First-principles data

[r2SCAN + transition-state theory with r2SCAN vibrations] Al atom adsorbed on Al-terminated C15-Al2Sc(111), unreconstructed surface, lowest-energy termination (remark: this method missed its lab check on pure metals' adatoms; uses lower magnetic states in which it wasn't relaxed): log10 of the defect's own diffusion coefficient in cm²/s at 300 °C = -10.4, log10 of the surface mass-transport diffusivity δD in cm³/s at 100 °C (stoichiometric crystal) = -33.3, log10 of the surface mass-transport diffusivity δD in cm³/s at 300 °C (stoichiometric crystal) = -24.9, log10 of the surface mass-transport diffusivity δD in cm³/s at 400 °C (stoichiometric crystal) = -22.6
[RPBE + transition-state theory with r2SCAN vibrations] CuAl [C2/m], Cu on Al's site paired with one Al vacancy, cell with β = 125° (remark: the same calculation in r2SCAN missed its lab check on diffusion in compounds; its lowest form is Cu vacancy plus 2 × Cu on Al's site; a lower path may exist): log10 of the defect's own diffusion coefficient in cm²/s at 300 °C (along b) = -10.6
[PBEsol + transition-state theory with r2SCAN vibrations] Lu adatom on the mixed Al–Lu termination of L1_2-type Al3Lu(111), without surface reconstruction (remark: the same calculation in r2SCAN missed its lab check on pure metals' adatoms; this ideal face wouldn't be stable in equilibrium): log10 of the defect's own diffusion coefficient in cm²/s at 300 °C = -5.6, log10 of the surface mass-transport diffusivity δD in cm³/s at 100 °C (stoichiometric crystal) = -34.7, log10 of the surface mass-transport diffusivity δD in cm³/s at 300 °C (stoichiometric crystal) = -25.9, log10 of the surface mass-transport diffusivity δD in cm³/s at 400 °C (stoichiometric crystal) = -23.5
[PBEsol + transition-state theory with r2SCAN vibrations] the Ca adatom on Ca/Si-terminated CrB-type CaSi(001), ideal cut (remark: the same calculation in r2SCAN missed its lab check on pure metals' adatoms; this ideal face wouldn't be stable in equilibrium): log10 of the defect's own diffusion coefficient in cm²/s at 300 °C (along [100]) = -8.0, log10 of the surface mass-transport diffusivity δD in cm³/s at 100 °C (along [100], stoichiometric crystal) = -26.1, log10 of the surface mass-transport diffusivity δD in cm³/s at 300 °C (along [100], stoichiometric crystal) = -20.8, log10 of the surface mass-transport diffusivity δD in cm³/s at 400 °C (along [100], stoichiometric crystal) = -19.3
[RPBE + transition-state theory with r2SCAN vibrations] Rh2Si [Pnma, #62], rhodium vacancy (V_Rh) (remark: the same calculation in r2SCAN missed its lab check on diffusion in compounds): log10 of the defect's own diffusion coefficient in cm²/s at 300 °C (along a) = -13.6
[r2SCAN + transition-state theory with r2SCAN vibrations] HfSi [Pnma, #62], hafnium vacancy (V_Hf) (remark: this method missed its lab check on diffusion in compounds; a lower path may exist): log10 of the defect's own diffusion coefficient in cm²/s at 300 °C (along a) = -36.3
[RPBE + transition-state theory with r2SCAN vibrations] RuSi [Pm-3m, #221], V_Ru-V_Si divacancy (remark: the same calculation in r2SCAN missed its lab check on diffusion in compounds): log10 of the defect's own diffusion coefficient in cm²/s at 300 °C = -21.9
[PBEsol + transition-state theory with r2SCAN vibrations] Si2Zr [Cmcm, #63], native silicon interstitial (Si_i) (remark: the same calculation in r2SCAN missed its lab check on diffusion in compounds): log10 of the defect's own diffusion coefficient in cm²/s at 300 °C (along c) = -10.1
[r2SCAN + transition-state theory with r2SCAN vibrations] aluminum vacancy at the aluminum-terminated (101) face of Al3Hf in the D022 structure, unreconstructed surface, lowest-energy termination (remark: this method missed its lab check on pure metals' adatoms): log10 of the defect's own diffusion coefficient in cm²/s at 300 °C (across [010]) = -8.7, log10 of the surface mass-transport diffusivity δD in cm³/s at 100 °C (across [010], stoichiometric crystal) = -22.7, log10 of the surface mass-transport diffusivity δD in cm³/s at 300 °C (across [010], stoichiometric crystal) = -18.1, log10 of the surface mass-transport diffusivity δD in cm³/s at 400 °C (across [010], stoichiometric crystal) = -16.8
[RPBE + transition-state theory with r2SCAN vibrations] Pd2Si [P-62m, #189], palladium-on-silicon-site plus silicon monovacancy pair (remark: the same calculation in r2SCAN missed its lab check on diffusion in compounds; the vibrations may not be converged with the k-points; a lower path may exist; may not be converged with the cell's size; the crystal distorts easily, so it may depend on the cell; may be far off, as the crystal is nearly unstable; an unusually small prefactor, for which the harmonic approximation is untested): log10 of the defect's own diffusion coefficient in cm²/s at 300 °C (in the basal plane) = -18.9
[PBEsol + transition-state theory with r2SCAN vibrations] Al3Ni5 [Cmmm, #65], nickel vacancy (V_Ni), with lattice parameters ordered a < b (remark: the same calculation in r2SCAN missed its lab check on diffusion in compounds): log10 of the defect's own diffusion coefficient in cm²/s at 300 °C (along c) = -18.2
[RPBE + transition-state theory with r2SCAN vibrations] IrSi [Pnma, #62], native iridium interstitial (Ir_i) (remark: the same calculation in r2SCAN missed its lab check on diffusion in compounds; the perfect crystal would probably distort at 0 K; a lower path may exist; the crystal distorts easily, so it may depend on the cell): log10 of the defect's own diffusion coefficient in cm²/s at 300 °C (along c) = -18.5
[r2SCAN + transition-state theory with r2SCAN vibrations] Si adatom on the Si/Ta-terminated (11-20) surface of C40 TaSi2, unreconstructed surface, lowest-energy termination (remark: this method missed its lab check on pure metals' adatoms; this ideal face wouldn't be stable in equilibrium): log10 of the defect's own diffusion coefficient in cm²/s at 300 °C (along [001]) = -14.1
[RPBE + transition-state theory with r2SCAN vibrations] Ti vacancy on Si-terminated C49 TiSi2(021), without surface reconstruction (remark: the same calculation in r2SCAN missed its lab check on pure metals' adatoms; its lowest form is Si vacancy plus Ti vacancy plus Si adatom; a lower path may exist; another, rearranged cut of this plane is lower; this ideal face wouldn't be stable in equilibrium): log10 of the defect's own diffusion coefficient in cm²/s at 300 °C (across [100]) = -24.6, log10 of the surface mass-transport diffusivity δD in cm³/s at 100 °C (across [100], stoichiometric crystal) = -54.2, log10 of the surface mass-transport diffusivity δD in cm³/s at 300 °C (across [100], stoichiometric crystal) = -37.9, log10 of the surface mass-transport diffusivity δD in cm³/s at 400 °C (across [100], stoichiometric crystal) = -33.4